{"compound": "the (111) twin boundary in monoclinic HfO2", "method": "DFT-HSE06", "remark": "not checked against measurements", "excess energy of the grain boundary per unit area [J m-2]": 1.054}
{"compound": "InGaZnO4 (amorphous)", "system": "Zn atom (bonded to 4 O; to 5 O without the defect; 2.44 Å from the defect) at an O vacancy holding two H (charge +2; as one H on metal and a hydroxyl; the missing O was bonded to 3 In and 1 Zn; nearest metals In at 2.0 Å, In at 2.3 Å, In at 2.4 Å, Zn at 2.4 Å and Zn at 3.0 Å)", "method": "HSE06 on r²SCAN geometries", "remark": "such values missed their lab check; a learned potential made the glass", "⁶⁷Zn NQCC (C_Q) [MHz]": 22.3}
{"compound": "Cr(CO)6 on hydroxylated α-quartz SiO2(0001) with 9.7 geminal (Q2) silanols per nm²", "system": "not dissociated, surface concentration 0.70E14 cm-2", "method": "rev-vdW-DF2//r²SCAN+rVV10", "remark": "the same calculation in r2SCAN+rVV10 missed its lab check", "adsorption energy E_ads (negative = exothermic) [eV]": -0.42}
{"compound": "4H-SiC", "system": "interstitial Si (Si_i), 4H polytype, charge +3, spin 1/2, about C3v symmetry, nucleus: C with 4 Si at 1.87 to 1.90 Å, 4.7 Å from the atom with the most spin, mean of 3 alike", "method": "r²SCAN on HSE06 geometries", "remark": "this charge is never the stable one; in a test radical the isotropic part was over 25% off the all-electron value", "¹³C isotropic hyperfine parameter a_iso [MHz]": 6.81, "b(¹³C) (where A∥ = a + 2b) [MHz]": 0.82}
{"compound": "wurtzite GaN", "space_group": "P63mc", "system": "Ni on Ga's site, charge 0, spin 3/2, about C3v symmetry, nucleus: N with 1 Ni at 1.95 Å and 3 Ga at 1.95 Å, 1.95 Å from the atom with the most spin, mean of 4 alike", "method": "r²SCAN on HSE06 geometries", "remark": "in a test radical the isotropic part was over 25% off the all-electron value", "isotropic hyperfine parameter A_iso of ¹⁴N [MHz]": 11.8, "dipolar hyperfine coupling T of ¹⁴N (A∥ = A_iso + 2T) [MHz]": 2.73}
{"compound": "Al(Me-amd)(CH3) surface species on Al/Rh-terminated RhAl(110)", "system": "Me-amd: N,N'-dimethylacetamidinate", "method": "rev-vdW-DF2", "net QTAIM charge on the adsorbate [e]": 0.48, "Δφ on adsorption at 1.01 nm² per adsorbate [eV]": -1.21, "highest-frequency harmonic mode of the adsorbate [1/cm]": 3038}
{"compound": "atomic O adsorbed on fluorinated hexagonal La2O3(0001), with 15.0 F per nm²", "system": "coverage 0.83 per nm²", "method": "r²SCAN+rVV10", "remark": "the clean slab may have lower forms; one of several forms of this termination; the surface is metastable, as it has a lower form; a bond of the surface opens", "deformation energy of the surface [eV]": 1.37, "E_int between the deformed adsorbate and surface [eV]": -4.22, "nonlocal dispersion contribution to the adsorption energy [eV]": -0.09, "ΔE_ZPE on adsorption [eV]": 0.08, "largest harmonic wavenumber of the adsorbed species [1/cm]": 879}
{"compound": "β-Si3N4(0001) with 6.0 NH2/nm² and 6.0 NH/nm²", "system": "cell's unreacted N-H bonds (19, held in place) around the step N-H* + Hf(MeCp)2Me(OMe) → N-Hf(MeCp)2(OMe)* + CH4, 1.5 nm² surface cell", "method": "PBEsol Born charges", "remark": "not checked against measurements; rough, from few k-points", "combined infrared band strength of their stretches prior to the step, for polarisation normal to the surface [km/mol]": 226}
{"compound": "thermal ALD of Ru on Ru(0001) from Ru(chd)(CO)3, then O2, then H2", "system": "doses: 10 Pa for 2 s then 100 Pa for 10 s then 100 Pa for 10 s, with 5 s purges, chd: 1,3-cyclohexadiene", "method": "a mean-field microkinetic model on r²SCAN+rVV10//rev-vdW-DF2 (worse than guessing on published processes)", "remark": "this model missed its lab check; the model has no sink for the precursor's carbon, so any that stays limits growth; no sign that the precursor is stable", "atomic layer deposition window, upper temperature (scanned 50–400 °C) [°C]": 125}
{"compound": "gas-phase reaction Ge(NEt2)4 → Ge(NHEt)(NEt2)3 + C2H4", "method": "PBE0-D3(BJ)", "imaginary frequency of the transition state (absolute value) [1/cm]": 919, "C···H separation in the TS structure for the bond undergoing scission [angstrom]": 1.732, "N···C separation in the TS structure for the bond undergoing scission [angstrom]": 1.556, "d(N-H) of the forming bond in the transition state [angstrom]": 1.137}
{"compound": "the reaction Mo((CH3)3CN)2Cl* → Mo((CH3)3CN)2* + Cl* on Mo(110)", "method": "harmonic transition-state theory on optB88-vdW//rev-vdW-DF2", "remark": "the same calculation in rev-vdW-DF2 missed its lab check on barriers; the barrier may be too low, as DFT didn't follow the whole path", "log10 of the forward rate constant in s⁻¹ at 200 °C": 9.5, "log10 of the forward rate constant in s⁻¹ at 300 °C": 10.0, "log10 of the forward rate constant in s⁻¹ at 400 °C": 10.3}
{"compound": "amorphous Al2O3 with 7.2 OH/nm²", "system": "MoCl5 adsorbed, surface cell area 1.11 nm²", "method": "transition-state theory on rev-vdW-DF2//r²SCAN+rVV10", "remark": "not checked against measurements; includes a rearrangement of the surface; one patch of a glass that a learned potential made; the reference surface relaxed to a lower form; the slab has a lower form", "Arrhenius parameter Ea of molecular desorption at 250 °C [eV]": 1.56, "log10[k_des,mol (s⁻¹)] at 150 °C": -0.9, "log10[k_des,mol (s⁻¹)] at 250 °C": 2.7, "log10[k_des,mol (s⁻¹)] at 350 °C": 5.1, "log10[k_des,mol (s⁻¹)] at 450 °C": 6.8}
{"compound": "wurtzite ZnO with Mg on 50% of the cation sites, with the dopants filling whole columns along c", "system": "stress-free, Zn24Mg24O48 cell, single domain", "method": "DFT-PBEsol", "remark": "the same calculation in r2SCAN+rVV10 missed its lab check", "piezoelectric coefficient d33 [pm/V]": 16.5, "piezoelectric coefficient d31 [pm/V]": -7.4, "piezoelectric coefficient d15 [pm/V]": -10.5, "piezoelectric strain coefficient d33,f of a laterally clamped film, along c [pm/V]": 8.18}
{"compound": "NiBi3", "space_group": "No. 62", "system": "r2SCAN-optimized geometry with lattice parameters b < a < c", "method": "LAK", "remark": "without dispersion, so weakly bound layers or chains may lie too far apart", "ballistic conductance per unit area across the (111) plane [×10¹⁵ S/m²]": 0.408}
{"compound": "reaction Ti(NH3)CpCl2* → Ti(HCl)(NH2)CpCl* on N/Ti-terminated TiN(100)", "method": "r²SCAN+rVV10//rev-vdW-DF2", "remark": "this method puts whole depositions too far uphill; close to its periodic image, so may depend on the cell's size", "ΔrE for separately adsorbed species [eV]": 1.31}
{"compound": "Ga2O3 (amorphous)", "system": "Ga atom (bonded to 4 O at 1.77 to 2.00 Å), pristine, quenched model 4", "method": "HSE06 on r²SCAN geometries", "remark": "such values missed their lab check; a learned potential made the glass", "⁷¹Ga QCC (C_Q) [MHz]": -34.2}